Simulation summary

Li7MgCu4Ge3Si(101) surface (space group P-42m) by r2SCAN+rVV10 → surface energy 1.11 J/m2
Cs5Ta2Nb3O10F10(100) surface (space group Pc) by r2SCAN → surface energy 0.52 J/m2
B1 YP(100) surface by r2SCAN → surface energy 0.81 J/m2
HgZn3Sb8(102) surface (space group P21) by r2SCAN+rVV10 → surface energy 0.49 J/m2